DFT-r2SCAN gives the (10-10) surface of LaMoGe3 in P63/mmc a work function of 3.92 eV.

optB86b-vdW gives HgAg2I2 in R-3m, No. 166 a formation energy per atom of -0.06 eV per atom.

DFT-r2SCAN predicts that cesium chlorochromate in P21/c, No. 14 has a formation energy per atom of -1.91 eV per atom.

DFT-r2SCAN predicts that H_i in AgSr2Ge2 in C2/m, No. 12 has a binding energy of an extra hydrogen atom to the host lattice of 0.16 eV, a V(host + one H atom) − V(host) of 2.0 Å^3 and a change in total magnetic moment of the cell on adding one H atom of 0.00 μ_B.